{"formula": "Ba3Pd2Sb4", "sg": "C2/m, #12", "xc": "r2SCAN+rVV10", "interband ε2 (0.5 eV)": 29, "interband ε2 (0.75 eV)": 25, "interband ε2 (1 eV)": 23, "interband ε2 (1.25 eV)": 18, "interband ε2 (1.5 eV)": 18, "interband ε2 (2 eV)": 11}